rhombohedral Cd₃O₄Sr (R-3c), element: Sr by harmonic phonons in HSE06 (as a correction to r²SCAN's) => root-mean-square displacement of Sr along one axis at 0 K by HSE06 0.0359 Å, root-mean-square displacement of Sr along one axis at 298 K by HSE06 0.069 Å